First-principles data

At the r2SCAN+rVV10 level, BaAlBrCl4 in C2/m shows a theoretical band gap of 4.8 eV.
According to r²SCAN, Hf2MnPd in No. 123 has a mean interband ε2 from 800 to 2500 nm of 24.